Calculated properties

Calculations on the In3P2Sb (110) surface in Cmc21 (t_film = 8.4 Å) with HISS+SOC yield an ionization potential of 5.7 eV.

With DFT (r2SCAN), we obtain for MgZnAl4O8 in R3m a calculated widest gap near the Fermi level of 4.133 eV and a calculated gap between filled and empty levels of 4.133 eV.

Calculations on a 2D sheet of TaSe2 in Cmce (1-layer-thick film) with rVV10 yield a mean distance to the nearest neighbour of 2.635 Å, a height between the outermost atoms of 3.383 Å and a lattice constant a of 3.498 Å.

With DFT (PBEsol), we obtain for the V_Hg^{0} defect (next to 4 S) in Cd3Hg2S4Te in Imm2 (30-atom supercell, elemental reference states) a formation energy of 2.5 eV.

With DFT (r2SCAN), we obtain for Ca2Ta25C27 in I4/mmm (dopant pair: middle) a density of states within about 0.4 eV of the Fermi level of 0.284 states/eV per atom.

With DFT (LDA), we obtain for Li2BaP2 in Fmmm a volume of 19 Å³/atom.

With TM, we obtain for UW3N8 in Pm-3m (remark: doubtful: the cell and its end members may not have kept one structure) an energy of mixing from UN2 and WN2 in the Fm-3m structure of 44.10 meV/atom.

With DFT (r2SCAN), we obtain for Ga3AlP2As2 in Pm a hole mass (harmonic mean over directions) of 0.237 m_e.

Calculations on Na4Al3GaP4H4 in Cm with PET-MAD-S 1.6+D3(BJ) (machine-learned potential) yield a bulk modulus of 44 GPa.

With r2SCAN+SOC, we obtain for Sn substituting for Si (8-fold site) in CaNi4Si6 in I-42m (1 in 18) (remark: doubtful: it includes the strain energy of another functional's geometry) a substitution energy of 0.7 eV.

With DFT (PBEsol), we obtain for the Sb_P defect (site 3 of 3) in Ca2AgCu3P4 in P-4m2 (12.5% Sb doping) a reflectance at 589 nm of 42.00 %, a refractive index at 589 nm of 3.166, a refractive index at 193 nm of 1.547 and an extinction coefficient at 193 nm of 1.881.

Calculations on the Vac_V^{0} defect (site 1 of 2) in Nb3WV2C6 in Pm (24-atom supercell, elemental reference states) with hybrid DFT (HSE06) (remark: doubtful: it includes the strain energy of another functional's geometry) yield a formation energy of 4.7 eV.

With HLE17, we obtain for Sn2SiTeSe2S in Cm an electron effective mass of 0.67 m_e.

Calculations on Ni substituting for Fe in CuFeCl3Br in P1 (1 in 4) with hybrid DFT (HSE06) yield a calculated widest gap near the Fermi level of 1.111 eV, a calculated gap between filled and empty levels of 1.111 eV, a net spin moment of the cell of 2 μB and a largest spin moment on one atom of 3.966 μB.

With DFT (r2SCAN), we obtain for the FrPbCO3F (11-20) surface in P-6m2 (t_film = 8.1 Å) an electron affinity of 1.8 eV.

With hybrid DFT (HSE06), we obtain for the Se_As defect in InGaAsSb in P4mm (1/8 substitution) a density of states within about 0.4 eV of the Fermi level of 0.304 states/eV per atom.

With DFT (r2SCAN), we obtain for a neutral O vacancy (site 1 of 3) in Cs3ReO5 in Cmcm (36-atom cell, from the pure elements) a formation energy of 3.4 eV.

Calculations on the PtNi8 (100) surface in I4/mmm (t_film = 3.7 Å) with DFT (PBEsol) yield a calculated band gap of 0.0 eV.

With DFT (r2SCAN), we obtain for the V_S^{0} defect (site 2 of 5) in Cd6S5Se in Cm (supercell of 36 atoms) a mean outward shift of the defect site's first shell of neighbours of -0.243 Å and a largest shift of a host atom of 0.662 Å.

With hybrid DFT (HSE06), we obtain for the Pt_Pd defect in Nb6VPd in I4/mmm (1/4 substitution) (remark: doubtful: it includes the strain energy of another functional's geometry) a substitution energy of -1.1 eV.

Calculations on the V_Ni^{0} defect in Ca3Cu2Ni2As4 in P-3m1 (33-atom supercell, elemental reference states) with DFT (PBEsol) yield a formation energy of 1.4 eV.

With PBEsol0, we obtain for the Si_P defect in MgMn2P2O8F2 in P-1 (1/4 substitution) a calculated widest gap near the Fermi level of 3.466 eV, a calculated gap between filled and empty levels of 3.466 eV, a net spin moment of the cell of 1 μB and a largest spin moment on one atom of 3.421 μB.

Calculations on the Ti2Rh4Ni2B (101) surface in I4/mmm (t_film = 17.7 Å) with DFT (PBEsol) yield a surface energy of 2.5 J/m2.

With optB88-vdW, we obtain for the Pt_Ni defect in RhNiSi2 in P4mm (1/8 substitution) a density of states within about 0.4 eV of the Fermi level of 0.367 states/eV per atom.

With vdW-DF3-opt1, we obtain for a slab model of the (10-10) surface of Mo2GaC (ca. 8 Å thick) a work function of 4.5 eV.

With DFT (PBEsol), we obtain for the Ba_Ti defect (site 2 of 2) in D024 TiPd3 (1/12 substitution) a lattice constant a of 5.522 Å, a lattice constant c of 8.968 Å, a mean distance from the doped site to its 12 nearest neighbours of 2.891 Å and a change in volume per atom of 2.325 %.

With r2SCAN+rVV10, we obtain for MnNi4Ge6 in I-42m a density of states within about 0.4 eV of the Fermi level of 0.438 states/eV per atom, a spin polarisation near the Fermi level of -11.48 % and a largest spin moment on one atom of 4.245 μB.

With DFT (LDA), we obtain for the MgTiIrAl (110) surface in F-43m (t_film = 8.8 Å) a work function of 4.1 eV.

With hybrid DFT (HSE06), we obtain for the Pb4SnTe5 (100) surface in I4/mmm (t_film = 4.5 Å) a calculated band gap of 1.4 eV. In the lab, Pb0.8Sn0.2Te (alloy, Fm-3m) shows a band gap of 0.21 eV (300 K, p-type, near-surface region, from extrapolation of capacitance curve, electrolyte capacitance-voltage).

With HISS, we obtain for the Mg2AgInSe4 (010) surface in Cm (t_film = 4.3 Å) a calculated smallest direct gap of 3.183 eV.

With HISS, we obtain for the H_O defect in CaZrTeO6 in P312 (1/18 substitution) a calculated widest gap near the Fermi level of 2.756 eV, a calculated gap between filled and empty levels of 1.317 eV, a net spin moment of the cell of 1 μB and a largest spin moment on one atom of 0.153 μB.

With optB88-vdW, we obtain for the Nb_Hf defect in Hf2Si in I4/mcm (25% Nb doping) a density of states within about 0.4 eV of the Fermi level of 0.462 states/eV per atom.